Formula & Symmetry & Case & Theory & Remark & Surface formation energy [J/m2] & expt. \\
\hline
TiTaGe₂Si₂ & C2 & (100) slab, t_film = 8.6 Å & GGA-PBE & - & 1.60 & - \\
monoclinic ZrO₂ & P2₁/c & (001) slab, t_film = 8.0 Å & CHGNet 0.3.0 (machine-learned potential) & - & 0.91 & ZrO2 (monoclinic, P21/c): mean surface energy 2.9 J/m² (surface enthalpy, hydrated surface, averaged over facets, calorimetry on nanoparticles) \\
SrCuO2 & Cmcm & (001) surface, 6.0 Å film & WC & doubtful: it includes the strain energy of another functional's geometry & 1.19 & - \\
ordered Ga₀.₅Al₀.₅N & P4̄m2 & (100) slab, t_film = 7.9 Å & GGA-PBEsol & - & 2.18 & - \\
rock-salt SrO & - & (001) slab, t_film = 15.4 Å & GGA-PBEsol & - & 0.57 & - \\
half-Heusler HfNiSn & F4̄3m & (110) slab, t_film = 4.3 Å & MACE-MPA-0 (machine-learned potential) & - & 1.58 & - \\
Zn2SO & Cm & (010) surface, 15.6 Å film & GGA-PBEsol & - & 0.52 & - \\
SrZrO₃ & Pnma & (100) slab, t_film = 5.8 Å & PET-MAD-S 1.6 (machine-learned potential) & - & 1.24 & - \\
WRh₃ & P6₃/mmc & (0001) slab, t_film = 10.8 Å & GGA-PBE & - & 2.56 & - \\
YPb₃ & Pm3̄m & (111) slab, t_film = 14.1 Å & PET-OMat-S (machine-learned potential) & - & 0.34 & - \\
ordered Sn₀.₅Ge₀.₅N & Ima2 & (010) slab, t_film = 11.7 Å & RPBE & doubtful: it includes the strain energy of another functional's geometry & 0.85 & - \\
CoCu & R3̄m & (112̄0) slab, t_film = 4.9 Å & MEAM (force field) & - & 1.68 & - \\
ordered Zr₀.₅Ti₀.₅Sn & Pmn2₁ & (100) slab, t_film = 8.5 Å & GGA-PBE & doubtful: it includes the strain energy of another functional's geometry & 1.07 & - \\
Ru₂NiSi₆ & Immm & (100) slab, t_film = 3.9 Å & SevenNet-l3i5 (machine-learned potential) & - & 1.50 & - \\
GaAlSbAs & R3m & (112̄0) slab, t_film = 8.3 Å & GGA-PBEsol & - & 0.62 & - \\
zinc-blende InSb & F-43m & (110) surface, 4.6 Å film & DFT-LDA & - & 0.45 & - \\
Hf2N2O & I4/mmm & (101) surface, 11.2 Å film & SevenNet-l3i5+D3(BJ) (machine-learned potential) & - & 1.11 & - \\
AuCu₂Sn & Ama2 & (100) slab, t_film = 8.7 Å & PET-OMAD-S (machine-learned potential) & - & 0.98 & - \\
ordered Hf₁.₅Ti₀.₅N & Amm2 & (010) slab, t_film = 15.0 Å & GGA-PBEsol & - & 2.57 & - \\
thortveitite-type In2Ge2O7 & C2/m & (110) surface, 16.0 Å film & PBEsol+D3 & - & 1.19 & - \\
BaNi₂As₂ & C2/m & (010) slab, t_film = 8.4 Å & GGA-PBE & - & 0.60 & - \\
powellite (CaMoO₄) & - & (001) slab, t_film = 8.7 Å & GGA-PBE & - & 0.38 & - \\
chalcopyrite ZnSnP2 & I-42d & (110) surface, 6.0 Å film & GGA-PBE & - & 0.76 & - \\
Rb₂SiBrI₅ & I4mm & (100) slab, t_film = 11.8 Å & CHGNet 0.3.0 (machine-learned potential) & - & 0.03 & - \\